DFT results

In4PAs2Sb [I-4], neutral As interstitial, 32-atom cell, from the pure elements
functional: MACE-MPA-0 (machine-learned potential)
formation energy: 1.8 eV

PtNi3Cu2Al4 [P3m1], (11-20) surface, 6.0 Å film
functional: DFT-HSE06
remark: doubtful: it includes the strain energy of another functional's geometry
surface energy γ: 1.5 J/m²

CoNb8(100) surface [I4/mmm, tetragonal], slab thickness = 4.8 Å
functional: HISS
remark: doubtful: it includes the strain energy of another functional's geometry
surface energy γ: 2.4 J/m²

BN [F-43m, cubic], neutral F_i center, cell size N_atoms = 54
functional: HSEsol
remark: doubtful: a hybrid seldom loses a moment, so this one has probably kept a false state from its start
computed maximum gap around the Fermi energy: 3.632 eV
computed energy gap between occupied and unoccupied states: 0.000 eV
M_tot per cell: 0.000 μB
largest local spin magnetic moment μ_spin: 0.000 μB
experiment: undoped BN (cubic, F-43m): band gap = 6.0 eV (uncertainty 0.5 eV, X-ray emission spectra)

NiCs2Cl5 [I4mm, tetragonal]
functional: DFT-HSE06
compression modulus: 10 GPa

Ta4CuGa [P4/mcc], Ti substituting for Ta, 1 in 16
functional: r²SCAN+SOC
near-Fermi-level density of states (DOS, window half-width ≈ 0.4 eV): 0.698 states/eV per atom

NbCrCN [P4/mmm, tetragonal], P_N center, 1/8 substitution
functional: DFT-r2SCAN
energy of substitution: 2.6 eV

FeIr6Pt [P4/mmm], Co substituting for Ir (next to 2 Fe, 8 Ir and 2 Pt), 1 in 24
functional: DFT-HSE06
near-Fermi-level density of states (DOS, window half-width ≈ 0.4 eV): 0.686 states/eV per atom
spin polarization near E_F: 5.24 %
M_tot per cell: 17.73 μB
largest local spin magnetic moment μ_spin: 3.657 μB

VW2B2 [P4/mbm], Hf substituting for V, 1 in 6
functional: DFT-PBEsol
near-Fermi-level density of states (DOS, window half-width ≈ 0.4 eV): 0.452 states/eV per atom

ordered ScIn0.8Ga0.2(101) surface [P4/mmm, tetragonal], slab thickness = 9.4 Å
functional: MS1
remark: doubtful: it includes the strain energy of another functional's geometry
surface energy γ: 1.4 J/m²

SnZnKCs [P2_1/m, monoclinic], Ge_Sn center, 1/8 substitution
functional: DFT-PBEsol
energy of substitution: 0.2 eV

AgBSe2 [P-1, triclinic], nanosheet, 1 ML
functional: rVV10
E_vac − E_VBM: 5.7 eV

CoFeAs [P-62m, hexagonal]
functional: PBEsol+DMFT
largest local d moment surviving at long times in the paramagnet: 1.577 μB
largest instantaneous d-shell magnetic moment: 2.202 μB

Ga2Al3AsSb4 [Cm]
functional: rMS-RPBEl
remark: doubtful
m_e*: 0.08 m_0

ScGa3Al3N7 [Cm], P substituting for N (site 3 of 7), 1 in 21
functional: DD-r²SCANH
computed maximum gap around the Fermi energy: 4.094 eV
computed energy gap between occupied and unoccupied states: 4.094 eV

fluorite-type Sn2Pt
functional: vdW-DF3-opt1
near-Fermi-level density of states (DOS, window half-width ≈ 0.4 eV): 0.387 states/eV per atom

Al3Ni2Ce [P6/mmm, hexagonal], neutral Ce_Ni center, cell size N_atoms = 36
functional: DFT-PBEsol
near-Fermi-level density of states (DOS, window half-width ≈ 0.4 eV): 1.503 states/eV per atom

AlInPt4Y2, thin (10-10)-oriented layer, ca. 8 Å thick, outermost platinum exchanged for nickel
functional: DFT-PBEsol
near-Fermi-level density of states (DOS, window half-width ≈ 0.2 eV): 0.661 states/eV per atom

Ta4Mn5Al [P4/mmm]
functional: r²SCAN+rVV10
remark: doubtful: the cell may not be fully relaxed
near-Fermi-level density of states (DOS, window half-width ≈ 0.4 eV): 0.498 states/eV per atom
spin polarization near E_F: -27.10 %
largest local spin magnetic moment μ_spin: 2.283 μB

CoSb2F12 [P-1, triclinic], nanosheet, 1 ML
functional: r²SCAN+rVV10
electron affinity (EA): 6.4 eV

CoIrTi2 [R-3m, rhombohedral]
functional: PBEsol+DMFT
largest local d moment surviving at long times in the paramagnet: 0.920 μB
largest instantaneous d-shell magnetic moment: 1.599 μB

Al6Ni3CoRu2 [P4mm, tetragonal]
functional: DFT-r2SCAN
a: 2.948 Å
length of lattice vector c: 16.91 Å

Hg4Cd2SeS5 [P1, triclinic]
functional: MACE-MPA-0+D3(BJ) (machine-learned potential)
compression modulus: 54 GPa

alpha-GeSe [Pnma], Cd substituting for Ge, 1 in 16
functional: DFT-HSE06
remark: doubtful: it includes the strain energy of another functional's geometry
energy of substitution: -0.3 eV

Zn2CdSeTe2 [I-4m2, tetragonal]
functional: PBEsol+D3
m_e*: 0.08 m_0

ZrHfAsP [P-6m2, hexagonal], Se_P center, 1/8 substitution
functional: DFT-r2SCAN
energy of substitution: 0.8 eV

CaKRbH4 [I4mm, tetragonal], neutral V_Ca center, cell size N_atoms = 35
functional: DFT-PBEsol
M_tot per cell: 2 μB
largest local spin magnetic moment μ_spin: 0.268 μB

alpha-V2O5, Mn_V center, Mn doping level: 12.5%
functional: r²SCAN+rVV10
computed energy gap between occupied and unoccupied states: 0.791 eV

BiGaSr4(110) surface [C2/c, monoclinic], slab thickness = 15.1 Å
functional: vdW-DF2
remark: doubtful: a label or description may not fit the structure that was computed
electron work function: 1.5 eV

Cd5Se3Te2 [I-4m2], neutral Cd vacancy (site 1 of 3), 30-atom cell, from the pure elements
functional: MACE-MPA-0 (machine-learned potential)
formation energy: 1.8 eV

Fe5Pt2Pd2Ni [P4mm], (110) surface, 5.6 Å film
functional: DFT-HSE06
remark: doubtful
spin polarization near E_F: -29.70 %

alpha-PbO2, Be_Pb center, 1/8 substitution
functional: PBEsol+SOC
remark: doubtful
M_tot per cell: 0.008 μB
largest local spin magnetic moment μ_spin: 0.017 μB